perovskite CaTiO3 with 1 Sc for Ti and 1 interstitial H in 8 formula units, lowest arrangement found, stress-free, space group P1, pseudocubic axes a ≤ b ≤ c; LDA (remark: not checked against measurements; the cell is polar, so this may be a frozen ferroelectric's response; includes local shifts around the defects); formal-charge ionic polarization: 7.7 μC/cm2
La2Si2O7 in the amorphous state, one Ne atom; PBE0-D3(BJ) on r2SCAN+rVV10 geometries (remark: not checked against measurements; a learned potential made the glass; in some cells the energy may include a settling of the glass, or the top is approximate, as no saddle converged, or the gas only turns or shifts at the saddle, or counted from a lower form of the glass, or a structure isn't fully relaxed); median migration energy Em of 5 model cells (deepest site to the peak of the lowest-barrier path across the glass): 1.47 eV
amorphous Ga-Zn-O with Ga:Zn = 5:1, Ga atom (bonded to 4 O; 3.61 Å from the defect) at an O vacancy (charge 0; the missing O was bonded to 1 Ga and 2 Zn; nearest metals Ga at 1.5 Å, Zn at 1.6 Å, Zn at 2.5 Å, Ga at 3.2 Å and Ga at 3.5 Å); r2SCAN (remark: not checked against measurements; a learned potential made the glass; with the core hole its sign may differ); ΔEB(Ga 1s, initial state) with respect to the pristine-film Ga average: -0.17 eV; defect-induced initial-state shift in the Ga 1s binding energy of the same atom: 0.10 eV
6L-MoS2, AbA CaC AbA CaC AbA BcB stacked, stacking notation starts at the bottom, capitals mark anions; r2SCAN+rVV10 (remark: not checked against measurements); atom-averaged electrostatic potential of layer 2 minus that of layer 1 (counting from the bottom): 61.5 mV; interlayer electron transfer from layer 1 up to layer 2: -1.80 ×10¹² cm⁻²; atom-averaged electrostatic potential of layer 3 minus that of layer 2 (counting from the bottom): -53.8 mV; interlayer electron transfer from layer 2 up to layer 3: 1.79 ×10¹² cm⁻²; atom-averaged electrostatic potential of layer 4 minus that of layer 3 (counting from the bottom): 54.2 mV; interlayer electron transfer from layer 3 up to layer 4: -1.81 ×10¹² cm⁻²
Si0.5Ge0.5(100)-2×1 with one H saturating the dangling bond of each dimer atom, etch step (*Ge)(*GeH)(*Si)Si(OH) + H2O(g) → (*Ge)(*Si)Si(OH)2 + *GeH2 (H2O breaking the Si-Ge dimer bond), scission of the 2.46 Å bond at the Si center initially coordinated by one O (1.66 Å), one Si (2.36 Å) and two Ge (2.40, 2.46 Å), 1.22 nm² cell; rev-vdW-DF2//r2SCAN+rVV10 (remark: not checked against measurements; one random arrangement of the alloy); adsorption energy of the pre-reaction complex (negative if exothermic): -0.48 eV
transfer of one hydrogen atom from CH3CH2OH* to the surface, leaving CH3CHOH*, on Ir(111) initially covered with 1.9 Cp rings/nm², 1.61 nm² of surface per periodic cell; RPBE//rev-vdW-DF2 (remark: the layer has a lower arrangement that the search missed; it binds differently on the clean surface; the clean surface's cell may differ in width); ETS(covered) − ETS(clean), both relative to the gas phase: 0.29 eV
BH3 adsorbed on Ru(10-15) precovered with 1.8 acac per nm², 1.69 nm² cell, acac: acetylacetonate; r2SCAN+rVV10//rev-vdW-DF2 (remark: the same calculation in rev-vdW-DF2 missed its lab check on clean surfaces); adsorption energy, with more negative values meaning stronger binding: -3.21 eV
gaseous ScBrF2; ωB97X-D3(BJ); electric dipole moment: 0.61 D
Al-doped Si3Ge (P-4m2, 0.521% of Si sites substituted, 1.9×10²⁰ cm⁻³), long-range-ordered alloy, q = 0 dopant with periodic images, nearest neighbors 2 Si and 2 Ge, r2SCAN lattice of the undoped host, site point group mm2, no SOC; r2SCAN (remark: the same calculation in HSE06 missed its lab check; another form is close in energy, and other methods may prefer it); rigid-band optical mass of the undoped host at the same hole density: 0.315 m_0; unscreened plasma energy of the undoped host in the rigid-band approximation at the same hole concentration: 0.908 eV
GaAs(110) with 1 ML of OH on Ga and 1 ML of H on As (1 ML = one per top-layer atom of that element), Ti atom (in Cl3Ti; bonded to 3 Cl, and to O of the surface) of the adsorbed product of the step O-H* + TiCl4 → O-TiCl3* + HCl, adsorption density 0.74 nm⁻²; HSE06 ΔSCF on r2SCAN+rVV10 geometries (remark: not checked against measurements; the surface is metastable, as it has a lower form; the product may have lower forms; less sure, as electrons probably drifted into a level that the hole pulls down; less sure for a transition metal in a compound); Ti 2p3/2 chemical shift referenced to the titanium atom bonded to 4 Cl in the free TiCl4 molecule: -2.69 eV
isolated slab with 6 metal-atom layers built from bulk P21/c Hf0.5Zr0.5O2 in the (-111) orientation, alternating Hf and Zr planes, bare slab, 1 Zn replacing Hf plus 1 O vacancy per 44 Å² in-plane cell, dopants in the topmost cation layer; r2SCAN+rVV10 (remark: not checked against measurements); layer-resolved mean bond-vector change on doping, cation layer 1 from the dopant side: 0.49 angstrom; layer-resolved mean bond-vector change on doping, cation layer 2 from the dopant side: 0.10 angstrom; layer-resolved mean bond-vector change on doping, cation layer 3 from the dopant side: 0.04 angstrom; layer-resolved mean bond-vector change on doping, cation layer 4 from the dopant side: 0.02 angstrom; layer-resolved mean bond-vector change on doping, cation layer 5 from the dopant side: 0.01 angstrom; layer-resolved mean bond-vector change on doping, cation layer 6 from the dopant side: 0.01 angstrom
α-Al2O3(0001), hydroxylated, 15.3 bridging OH groups/nm², reaction O-AlMe2* + N2O → O-AlMe(OMe)* + N2 (oxidant's insertion; following O-H* + AlMe3 → O-AlMe2* + CH4; the grafted Al is bonded to one O and one OH of the surface), cell cross-section 1.37 nm² parallel to the surface; HSE06-D3(BJ)//r2SCAN+rVV10 (remark: not checked against measurements); activation barrier from the adsorbed state: 1.89 eV; saddle-point energy relative to the separated reactants: 1.53 eV; barrier for the back reaction of the adsorbed products: 5.03 eV; overall energy barrier including desorption (largest rise from any state to a later one): 1.89 eV
amorphous In-Ga oxide (In:Ga = 2:1), metal with the most spin at an O vacancy holding one H (charge 0; with one electron trapped on metals); LAK on r2SCAN geometries (remark: not checked against measurements; a learned potential made the glass; the isotropic part lacks core polarization; such forms are almost never the stable ones; most sites may ionize in a larger cell; some sites aren't minima in HSE06; some sites have a separate and much higher structure than the next lower charge's); A_iso for ¹¹⁵In (mean, 5 In sites): 4284 MHz; ¹¹⁵In contact hyperfine constant (min over sites where that atom is In, N = 5): 2950 MHz; highest ¹¹⁵In Fermi contact hyperfine coupling over 5 sites where the metal in question is In: 5660 MHz; 1σ scatter of the indium-115 isotropic hyperfine interaction over 5 sites where that metal is In: 1174 MHz
one O atom on free-standing graphene with a six-atom hole (one ring) whose 6 rim atoms are replaced by O, at the saddle point for passage through the sheet; HSE06-D3(BJ) on r2SCAN+rVV10 geometries (remark: the top is that of leaving the landing site, not of the opening itself; changing places with one of the sheet's atoms may be far easier); total m_spin: 2 Bohr magnetons
the gas-phase dissociative electron attachment e⁻ + LaH(OEt)2 → La(OEt)2 + H⁻; PBE0-D3(BJ)//ωB97X-D3(BJ) (remark: not checked against measurements); 0 K thermochemical limit for the reaction: 2.06 eV
hydroxylated (0001) surface of hexagonal La2O3 with 10.0 OH groups per nm², surface O atom (bonded to H and 2 La; accepting an H bond from O; level with the adsorbate-free surface's top heavy atom) beside the adsorbed product of the step O-H* + O-AlEt2* → (O)2AlEt* + C2H6 (earlier: AlEt3 monomer binds at O-H and loses Et as C2H6), adsorption density 0.83 nm⁻²; r2SCAN ΔSCF on r2SCAN+rVV10 geometries (remark: its lab check passed, but had no case like this; one of several forms of this termination; the surface is metastable, as it has a lower form; the product may have lower forms; a little less sure, as it converged slowly); EB(O 1s) (adsorbate-free surface E_vac = 0, calibrated to one experimental line): 534.26 eV
O/TiN(100) at a coverage of 11.2 atoms/nm² on the initially bare surface, recoil ejection of Ti from the surface, outward normal kick, Ti site with 1 Ti-N and 4 Ti-O bonds to the surface, 0.42 Å down from the uppermost atom, 0.71 nm² surface cell at 0 K; RPBE on r2SCAN geometries (remark: not checked against measurements; the free atom's calculated spin isn't the real one's); frozen-geometry removal energy E_rem of neutral Ti: 17.23 eV
a-In–Ga–Zn–O with cation ratio In:Ga:Zn = 2:3:1, H atom (of a hydroxyl; nearest O at 0.989 and 1.82 Å; its O has Ga at 2.10 Å (which has 6 O), In at 2.29 Å (6 O), Zn at 2.32 Å (5 O)) at interstitial H (charge +1; as a hydroxyl; nearest metals Ga at 2.5 Å, Zn at 2.6 Å, Zn at 2.8 Å, In at 2.9 Å and In at 2.9 Å); r2SCAN (remark: such values missed their lab check, which had only other elements; a learned potential made the glass); ²H QCC (C_Q): 0.224 MHz; EFG tensor asymmetry: 0.05
rutile tin dioxide, Al_{Sn}-Nb_{Sn} pair, charge +1, spin 1/2, about Cs symmetry, nucleus: Al with 6 O at 1.90 to 2.17 Å, part of the defect, 2.03 Å from the atom with the most spin; HSE06 (remark: the isotropic part lacks core polarization); principal ²⁷Al hyperfine coupling of smallest magnitude: -15.0 MHz; aluminum-27 A-tensor principal value ranked second by magnitude: -17.9 MHz; aluminum-27 A-tensor principal value with the largest magnitude: -18.1 MHz
N2 adsorbed on bare rutile TiO2(110), coverage 0.87 per nm², intact; RPBE-D3//r2SCAN+rVV10 (remark: depends on the slab's thickness); Ead (negative values indicate attraction to the surface): -0.24 eV
amorphous In-Ga-O with In:Ga = 1:1, 108 O atoms, pristine structure from quench run 7; r2SCAN (remark: not checked against measurements; a learned potential made the glass); initial-state O 1s BE shift vs. the overall O mean, averaged over the 29 atoms with 1 In and 2 Ga nearest neighbors: 0.06 eV
reaction of Ti(NH2)F3 with NH3 to form Ti(NH2)2F2 and HF in the gas phase; collision-limit rate theory on ωB97M-V//ωB97X-D3(BJ) (remark: this method missed its lab check on rates; no saddle was found, and the real rate may be far lower); upper limit to log₁₀ k at 100 °C (high-pressure limit, k in cm³ molecule⁻¹ s⁻¹): -23.4; upper limit to log₁₀ k at 200 °C (high-pressure limit, k in cm³ molecule⁻¹ s⁻¹): -20.4; upper limit to log₁₀ k at 300 °C (high-pressure limit, k in cm³ molecule⁻¹ s⁻¹): -18.4; upper limit to log₁₀ k at 400 °C (high-pressure limit, k in cm³ molecule⁻¹ s⁻¹): -16.9
rutile germanium dioxide, Cu_{Ge}, charge -2, spin 1/2, about C2h symmetry, nucleus: Ge with 6 O at 1.83 to 1.96 Å, 3.38 Å from the atom with the most spin, mean of 2 alike; DD-PBE0 on HSE06 geometries (remark: the isotropic part lacks core polarization); isotropic ⁷³Ge hyperfine constant: -2.22 MHz; ⁷³Ge axial hyperfine parameter b (defined by A∥ = a + 2b): -0.19 MHz
diamond cubic Si (Fd-3m), In on Si's site next to S on Si's site, charge 0, spin 1/2, about C3v symmetry, nucleus: Si with 4 Si at 2.35 to 2.37 Å, 3.76 Å from the atom with the most spin, mean of 6 alike; DD-PBE0 on HSE06 geometries (remark: probably depends on the cell's size; the isotropic part lacks core polarization); isotropic hyperfine interaction with the ²⁹Si nucleus: -17.8 MHz; anisotropic ²⁹Si hyperfine constant b (A∥ = a + 2b): -0.91 MHz
reactant complex of the gas-phase abstraction Cu(Me-amd) + CH3 → Cu(CH3NC(CH3)NCH2) + CH4, doublet; Me-amd: N,N'-dimethylacetamidinate; r2SCAN-D4//ωB97X-D3(BJ) (remark: not checked against measurements); relative enthalpy at 298 K (vs. separated reactants): -187.7 kJ mol⁻¹
an O vacancy with added Cl near the interface of amorphous ZrO2 on amorphous Al2O3, 0.1 Å into the amorphous Al2O3 from interface 1; HSE06 (remark: one site in one model; not checked against measurements); Cl binding energy at fixed charge state q = +1 (free-atom reference, positive = bound): 4.20 eV; Cl binding energy at fixed charge state q = 0 (free-atom reference, positive = bound): 3.13 eV; Cl binding energy at fixed charge state q = -1 (free-atom reference, positive = bound): 2.82 eV; binding energy of Cl relative to a free Cl atom (positive if bound), Fermi level at the CBM of amorphous ZrO2: 2.82 eV
a-In–Ga–Zn–O with cation ratio In:Ga:Zn = 3:2:1, O atom (bonded to 3 In at 2.04 to 2.14 Å), pristine structure from quench run 8; r2SCAN (remark: such values missed their lab check; a learned potential made the glass); NQCC C_Q for ¹⁷O: 4.87 MHz; EFG tensor asymmetry: 0.53
Zn(C2H5)2/Pt(111); r2SCAN+rVV10//rev-vdW-DF2 (remark: the same calculation in rev-vdW-DF2 missed its lab check on binding energies; some starts fell apart, so it may be short-lived); free energy of adsorption with harmonic vibrational contributions at 200 °C and 10 Pa: -0.71 eV; free energy of adsorption with harmonic vibrational contributions at 300 °C and 10 Pa: -0.47 eV; free energy of adsorption with harmonic vibrational contributions at 400 °C and 10 Pa: -0.22 eV
HfZrO4 (Pc), C on O's site next to W on Hf's site, polar orthorhombic phase, Hf and Zr in alternate (001) planes, charge -1, spin 1/2, on the O site with 1 Hf and 2 Zr at a mean 2.11 Å, about C1 symmetry, nucleus: Hf with 7 O at 2.03 to 2.28 Å, 3.75 Å from the atom with the most spin; HSE06 (remark: hardly checked against measurements for such a metal; the isotropic part lacks core polarization); ¹⁷⁷Hf Fermi contact hyperfine interaction: 2.54 MHz; dipolar ¹⁷⁷Hf hyperfine coupling constant T (A∥ = a_iso + 2T): 0.36 MHz
a bilayer of MoSSe (S-Mo-Se from the bottom) on MoSSe (Se-Mo-S from the bottom) in AbA BcB stacking, at -4% biaxial strain, sites lettered from the bottom, anions in capitals; r2SCAN+rVV10 (remark: not checked against measurements); 2D electron density lost by the bottom layer to the top layer: 1.67 ×10¹² cm⁻²
Ti–O bond-breaking reaction of the TiO2 model cluster Ti(OH)3-OTi(OH)3 with AcOH in water, 3 additional explicit water molecules, 1 M etchant, pathway in which the metal first binds the incoming group; ωB97M-V/C-PCM//B3LYP-D4 (remark: this method missed its lab check; rough, as its top isn't a saddle; B3LYP-D4 and ωB97M-V disagree, so the saddle may be misplaced; the metal has fewer neighbors than in many solids, so may react far more easily than its film; the metal may hold too few waters; ωB97M-V's barriers on metals are below measured ones; forms with a further bridge, which can be much lower, were left out); ΔG‡(25 °C, largest rise from reactants or any earlier minimum, incl. off-path): 67.3 kJ mol⁻¹; log10 of the per-bond transition state theory rate in s⁻¹ at 25 °C in 1 M etchant: 1.0
the gas-phase protolysis SnHCl3 + H2 → SnH2Cl2 + HCl; ωB97M-V//ωB97X-D3(BJ); Eckart-barrier tunneling enhancement factor at the highest saddle point at 100 °C: 2.6; Eckart-barrier tunneling enhancement factor at the highest saddle point at 200 °C: 1.8; Eckart-barrier tunneling enhancement factor at the highest saddle point at 300 °C: 1.4; Eckart-barrier tunneling enhancement factor at the highest saddle point at 400 °C: 1.3